Computed values

crystal  symmetry  case  theory  remark  compression modulus [GPa]  expt.
ordered Sc$_{0.5}$Ga$_{0.25}$Al$_{0.25}$N  P4/mmm  -  vdW-DF-cx  -  207  -
YScIn$_2$N$_4$  P1  -  SevenNet-l3i5 (machine-learned potential)  -  165  -
AlSc$_2$N$_3$  I4/mmm  -  r2SCAN  -  218  -
WNbO$_4$  Cmmm  -  PBEsol  -  277  -
Al2SeS  P63mc  -  PBEsol+D3  -  39  -
HgMg7S6Se2  Cm  -  SevenNet-l3i5+D3(BJ) (machine-learned potential)  -  56  -
Ni2AuCuSn4  P2/m  -  SevenNet-l3i5 (machine-learned potential)  -  89  -
antifluorite potassium telluride  -  -  PBEsol  -  14  -
L12 Fe$_3$Pd  -  -  PBE  -  162  -
Ba$_2$AgAuSb$_2$  P$\bar{6}$m2  -  MACE-MPA-0 (machine-learned potential)  -  39  -
Ta5WN6  Cm  -  PET-OMAD-S (machine-learned potential)  -  308  -
TiPtSi  F$\bar{4}$3m  in the TiNiSi lattice  PBE  -  333  -
zinc-blende boron phosphide  -  -  MACE-MPA-0 (machine-learned potential)  -  149  bulk modulus = 173 GPa
CoPtFe  I4mm  -  PET-OMat-S (machine-learned potential)  -  182  -
MgBe$_2$As$_2$  P$\bar{3}$m1  -  MACE-MPA-0 (machine-learned potential)  -  81  -
In$_7$As$_3$PSb$_3$  P1  -  PET-OMat-S+D3(BJ) (machine-learned potential)  -  49  -
CuPt-ordered In$_{0.5}$Ga$_{0.5}$Sb  -  -  SevenNet-l3i5 (machine-learned potential)  -  32  -
hafnium diselenide  Pa$\bar{3}$  -  PBE+D3(BJ)  -  93  -
SiSn  P63mc  -  PBE  -  54  -
B$_3$AlN$_2$P$_2$  P3m1  -  PET-OMat-S (machine-learned potential)  -  172  -
NbMnCoAl  F$\bar{4}$3m  -  r2SCAN  -  217  -
Sr$_4$RhNbO$_8$  C2/m  -  MACE-MPA-0 (machine-learned potential)  -  117  -
Fe$_2$CoPt  P$\bar{6}$m2  -  EAM (force field)  -  179  -
Ge$_6$SeTe$_5$  Cm  -  PBEsol  -  45  -
L12 ScPd3  Pm-3m  -  PBE  -  147  -
Y$_2$GeMoS$_8$  I$\bar{4}$m2  -  PET-OMat-S (machine-learned potential)  -  49  -
ScPb2VO6  P4/mmm  -  PET-OMat-S (machine-learned potential)  -  144  -
iron  Fm$\bar{3}$m  -  RPBE  doubtful  268  Fe (Im-3m): bulk modulus = 169.8 GPa (293 K, soft iron)
Janus SnSSe  -  -  PBE+D3(BJ)  -  36  -
ordered GeS$_{0.25}$Se$_{0.25}$Te$_{0.5}$  Pm  -  PET-MAD-S 1.6 (machine-learned potential)  -  27  -
Al$_3$PSb$_2$  Imm2  -  LDA  -  65  -
ScIrSb  P-62m  -  PBEsol  -  159  -